First-principles data

Q: What does r²SCAN+rVV10 give for anti-bixbyite Mg3P2(110)/α-Ge3N4(10-10)?
A: The work of separation (WoS) is 1.83 J/m², the shortest distance across the interface is 1.72 Å and the interface dipole barrier is -0.05 eV.

Q: What does r²SCAN+rVV10 with HSE06 band edges give for monoclinic ZnWO4(010) with a cubic BeS(100) overlayer?
A: The valence-band edge of the film above that of the substrate is 2.37 eV and the conduction-band edge of the film above that of the substrate is 2.10 eV.

Task: estimate the r²SCAN+rVV10 with HSE06 band edges result for C2/m TiO(20-1) on P63/mmc ScAl3C3(0001) (remark: this method failed a lab check: a barrier's change between two metals on one substrate).
Answer: electron injection barrier 0.62 eV and hole injection barrier 0.11 eV

Task: estimate the r²SCAN with HSE06 band edges result for Ge(100) contacted by VB (remark: this method failed its lab check).
Answer: electron injection barrier 0.59 eV and hole injection barrier 0.06 eV